DFT results

When N8Na4Nb3Ta in R-3m, no. 166 is calculated with r2SCAN + spin-orbit coupling, the valence-band spin splitting is 0.00 meV, the k-linear spin-splitting coefficient of the valence band is 0.00 eV Å, the conduction-electron spin splitting is 0.00 meV and the conduction band spin splitting parameter αc is 0.00 eV Å.
When Al2Br8KNa in R-3, no. 148 is calculated with r2SCAN+rVV10, the mean Bader charge on potassium atoms is 0.90 e, the mean Bader charge on sodium atoms is 0.88 e, the mean Bader charge on aluminum atoms is 2.36 e and the mean Bader charge on bromine atoms is -0.81 e.
We ran r2SCAN on NaO3RbSe in P-3m1, no. 164 and found that its heat of formation is -1.58 eV atom⁻¹.
When Cs3F7W in P4/mbm, no. 127 is calculated with r2SCAN+U, the heat of formation is -2.96 eV atom⁻¹.
When Ag2Se4SiZn in I-4, no. 82 is calculated with r2SCAN shifted to the HSE06 gap, the n⊥c (λ = 589 nm) is 2.89 and the refractive index nc at 589 nm is 2.85.
When C17H12ClN3O5 in P-1, no. 2 is calculated with r2SCAN+rVV10, the heat of formation is -0.13 eV atom⁻¹.
When HfS3Sc in P-6c2, no. 188 is calculated with HSE06, the calculated band-gap energy is 0.00 eV.
We ran r2SCAN on Fe2RhIr3 in Cmcm and found that its (ρλ)_max (worst transport axis) is 15.2 ×10⁻¹⁶ Ω m².
We ran r2SCAN + spin-orbit coupling on C12H12N2O4 in Cc, no. 9 and found that its valence-band spin splitting is 0.00 meV and its conduction-electron spin splitting is 0.00 meV.
We ran r2SCAN on PdS10Ti5 in P-1, no. 2 and found that its elastic constant C44 is 37.7 GPa, its elastic constant C55 is 48.1 GPa, its elastic constant C66 is 28.4 GPa, its elastic constant C14 is 5.4 GPa, its elastic constant C15 is -1.3 GPa and its elastic constant C16 is 2.2 GPa.
We ran HSE06 on LaO2Rb in R-3m, no. 166 and found that its calculated min. direct gap is 4.86 eV and its calculated Eg^SOC is 4.78 eV.
When As6BaO24Zr4 in R-3, no. 148 is calculated with r2SCAN shifted to the HSE06 gap, the direct absorption onset at α = 1 μm⁻¹ is 6.50 eV, the calculated absorption onset energy minus bandgap is 0.03 eV, the direct absorption onset at α = 10 μm⁻¹ is 6.87 eV, the direct contribution to the absorption coefficient at 589 nm is 0.00 per μm and the ideal solar conversion efficiency of a 0.5 micron thick PV cell without phonon-assisted absorption is 0.0 %.
When HfTi4Ni in P4/mmm is calculated with r2SCAN, the density of electronic states at εF is 1.05 per eV per atom.
We ran r2SCAN on sodalite-type BGa3Ge3H4Na4O12 and found that its conduction-band effective mass is 0.48 m₀.
When La2Ir4InSb3 in P-4m2 is calculated with r2SCAN, the mean atoms-in-molecules (AIM) basin volume for La is 21.7 Å3, the mean atoms-in-molecules (AIM) basin volume for Ir is 23.8 Å3, the mean atoms-in-molecules (AIM) basin volume for In is 17.3 Å3 and the mean atoms-in-molecules (AIM) basin volume for Sb is 20.3 Å3.
We ran r2SCAN on CrMgS4Y in Imma, no. 74 and found that its maximum integrated spin magnetization within an atomic sphere is 2.81 Bohr magnetons and its energy of the lowest competing magnetic order relative to the lowest altermagnetic order is -24 meV per magnetic atom.
We ran r2SCAN on FeGdSi in P4/nmm, no. 129 and found that its interband contribution to ε2 at 0.5 eV is 25, its interband contribution to ε2 at 0.75 eV is 25, its interband contribution to ε2 at 1 eV is 27, its interband contribution to ε2 at 1.25 eV is 24, its interband contribution to ε2 at 1.5 eV is 22 and its interband contribution to ε2 at 2 eV is 15.
We ran HSE06 on CdTe in I4/m, no. 87 and found that its calculated band-gap energy is 1.64 eV. In experiments on CdTe (F-43m), the band gap is 1.45 eV (bulk).
When VCr3Pd12 in P4/mmm is calculated with r2SCAN, the PDOS(EF) of vanadium 3d orbitals per eV per atom of V is 1.71, the PDOS(EF) of chromium 3d orbitals per eV per atom of Cr is 1.32 and the PDOS(EF) of palladium 4d orbitals per eV per atom of Pd is 0.91.
We ran r2SCAN on C2ScZr2 in Immm, no. 71 (remark: metallic, and in good metals electrons carry most of the heat) and found that its K/μ is 1.32, its longitudinal elastic wave velocity (vl) is 7.32 km/s, its speed of sound (transverse waves) is 4.49 km/s, its average speed of sound is 4.96 km/s, its θ_Debye is 590 K and its amorphous limit of the lattice thermal conductivity is 1.4 W/(m·K).
When B4Co5La2 in Fmmm, no. 69 is calculated with r2SCAN, the μ_0M_s is 0.054 T and the spin polarization at the Fermi level is 42 %.
We ran r2SCAN on ScCo3C in Pm-3m and found that its calculated band-gap energy is 0.00 eV.
When AlMo2O8Rb in P-3m1, no. 164 is calculated with r2SCAN, the principal EFG component Vzz at the Rb site is -3.87 ×10²¹ V/m², the Rb quadrupolar asymmetry parameter ηQ is 0.00, the magnitude of e²qQ/h at the Rb site is 12.5 MHz, the highest NQR transition frequency for Rb is 6.25 MHz, the principal EFG component Vzz at the Al site is -0.07 ×10²¹ V/m² and the Al quadrupolar asymmetry parameter ηQ is 0.00.
We ran r2SCAN on La4Pd3Zn in Pmm2 and found that its volume-normalised absorption cross-section of a small spherical particle in water over 400–700 nm is 22 μm²/μm³ and its volume-normalised absorption cross-section of a small spherical particle in water over 700–1350 nm is 6.8 μm²/μm³.
When Ag2O3 in Fdd2, no. 43 is calculated with r2SCAN, the conduction-band effective mass is 1.00 m₀.
We ran r2SCAN+rVV10 on Ge2S5Sr in Fd-3m, no. 227 and found that its bulk modulus B0 is 38 GPa.
When Zr2Te3Se in P-3m1 is calculated with r2SCAN+rVV10, the elastic constant C11 is 81.4 GPa, the elastic constant C12 is 16.9 GPa, the elastic constant C13 is 9.8 GPa, the elastic constant C33 is 34.4 GPa, the elastic constant C44 is 12.4 GPa and the elastic constant C14 is -4.0 GPa.
When SSe2Zr in P21/m, no. 11 is calculated with HSE06, the calculated band-gap energy is 1.28 eV.
We ran r2SCAN+rVV10 on AsLa6P2Sb3 in C2/m, no. 12 and found that its interband contribution to ε2 at 0.5 eV is 8.5, its interband contribution to ε2 at 0.75 eV is 12, its interband contribution to ε2 at 1 eV is 11, its interband contribution to ε2 at 1.25 eV is 10, its interband contribution to ε2 at 1.5 eV is 10 and its interband contribution to ε2 at 2 eV is 7.9.
When AgIr2Y2 in Immm, no. 71 is calculated with r2SCAN, the shortest Ir–Ir distance is 2.49 Å, the dNN(Ir–Ag) is 2.77 Å and the dNN(Y–Ir) is 2.87 Å.
When MoRhTiZr in P4mm, no. 99 is calculated with r2SCAN, the (ρλ)_max (worst transport axis) is 13.4 ×10⁻¹⁶ Ω m².
We ran r2SCAN+U on Sr4FeNbO8 in Cmmm and found that its dNN(Nb–O) is 1.95 Å, its dNN(Fe–O) is 2.00 Å and its dNN(Sr–O) is 2.42 Å.